{"compound": "Fe4Al3Ge", "space_group": "Im-3m", "method": "PBEsol", "energy of mixing from FeAl and FeGe in the Pm-3m structure [meV/atom]": -45.99, "Poisson's ratio (Hill average)": 0.256, "longitudinal speed of sound in a polycrystal [km/s]": 7.237, "transverse speed of sound in a polycrystal [km/s]": 4.144, "elastic Debye temperature [K]": 609.1}